We ran r²SCAN on an N dangling bond plus added H (two Si back-bonds) near the Si3N4/GaN polar-face interfaces (interface 1, GaN (0001) (Ga face)/amorphous Si3N4, d = 2.7 Å into the Si3N4) (remark: one site in one model; shallow levels aren't counted; a lower structure may be missing; a form with H as a separate proton is probably lower) and found that its stable charge across the gap of GaN is 0.00 e. We ran r²SCAN on C on N's site with added H near the interface of pseudomorphic Al0.25Ga0.75N on GaN(0001) (depth 4.2 Å in the GaN, Ga-polar (0001) face against Al0.25Ga0.75N, interface 1) (remark: one site in one model; shallow levels aren't counted) and found that its stable charge across the gap of GaN is 0.00 e.